{"formula": "N vacancy in a stack of amorphous HfO2 sandwiched between TiN(001) electrodes", "case": "4.2 Å inside the electrode from interface 1, at a site bonded to 6 Ti, 8.6×10¹³ per cm²", "xc": "HSE06", "remark": "one site in one model; not checked against measurements", "formation energy with E_F at the electrode Fermi level, relative to N2 molecules [eV]": 2.48}
{"formula": "N-for-O substitution in the TiN(001)/a-ZrO2/TiN(001) stack", "case": "2.1 Å from the electrode's outer plane at interface 1, at a site bonded to 1 Ti + 3 Zr, 8.6×10¹³ per cm²", "xc": "LAK", "remark": "one site in one model; includes another atom's leaving its site; includes a wider rearrangement of the stack; not checked against measurements", "E_f at the electrode's E_F (N2 and O2 molecule references) [eV]": 2.49}
{"formula": "F on O's site in a stack of orthorhombic Hf0.5Zr0.5O2 between TiN(111) electrodes", "case": "1.4 Å from the electrode's outer plane at interface 2, at a site bonded to 2 Hf + 3 Ti, 6.3×10¹³ per cm²", "xc": "LAK", "remark": "one site in one model; the defect moves or rebonds away from this site; far spins add noise; not checked against measurements", "E_f at the electrode's E_F (F2 and O2 molecule references) [eV]": 0.85}
{"formula": "Si in place of Mo in the Mo(110)/Al2O3 (amorphous)/Mo(110) heterostructure with a surplus of 6.2 O per nm²", "case": "in the electrode's outer plane at interface 1, at a site bonded to 6 Mo + 3 O, 8.9×10¹³ per cm²", "xc": "LAK", "remark": "one site in one model; not checked against measurements", "formation energy at the electrode's Fermi level (against Si and bcc Mo) [eV]": -0.01}
{"formula": "a Ta vacancy in a stack of amorphous HfO2 between TaN(001) electrodes with 4.8 more O per nm²", "case": "in the electrode's outer plane at interface 1, at a site bonded to 5 N + 1 O, 8.0×10¹³ per cm²", "xc": "HSE06", "remark": "one site in one model; includes a wider rearrangement of the stack; a hybrid's energy for a metal is a doubtful reference; not checked against measurements", "formation energy at the electrode's Fermi level (against bcc Ta) [eV]": -0.38}
{"formula": "an O vacancy in a stack of amorphous HfO2 between W(110) electrodes with 6.2 more O per nm²", "case": "9.6 Å from the electrode's outer plane at interface 1, in the amorphous HfO2, at a site bonded to 3 Hf, 8.8×10¹³ per cm²", "xc": "LAK", "remark": "one site in one model; only metastable here; not checked against measurements", "formation energy with E_F at the electrode Fermi level, relative to O2 molecules [eV]": 6.56, "scavenging energy for moving this site's O to an interstitial site inside the electrode (negative = favourable) [eV]": 7.05, "reaction energy for moving this site's oxygen atom to the nearer interface (negative = exothermic) [eV]": 2.68}
{"formula": "Cl-for-O substitution in the Ti3AlC(001)/a-HfO2/Ti3AlC(001) stack", "case": "1.9 Å from the electrode's outer plane at interface 1, at a site bonded to 1 Al + 2 Hf, 7.2×10¹³ per cm²", "xc": "PBEsol", "remark": "one site in one model; includes a wider rearrangement of the stack; not checked against measurements", "E_f at the electrode's E_F (Cl2 and O2 molecule references) [eV]": 3.84}
{"formula": "O vacancy in a stack of monoclinic HfO2(010) sandwiched between Mo(110) electrodes", "case": "8.7 Å from the electrode's outer plane at interface 1, in the monoclinic HfO2, at a site bonded to 3 Hf, 9.4×10¹³ per cm²", "xc": "HSE06", "remark": "one site in one model; not checked against measurements", "formation energy with E_F at the electrode Fermi level, relative to O2 molecules [eV]": 6.59, "scavenging energy for moving this site's O to an interstitial site inside the electrode (negative = favourable) [eV]": 6.11, "reaction energy for moving this site's oxygen atom to the nearer interface (negative = exothermic) [eV]": 2.17}